| crystal | symmetry | functional | effective mass of electrons [m_0] |
|---|---|---|---|
| MgCd3Hg3Te7 (magnesium cadmium mercury telluride) | R3m | RPBE | 0.04 |